Within PBEsol, harmonic, TmAu2 in I4/mmm is found to have an average force constant of the Au atoms from DFT-PBEsol of 84 N/m.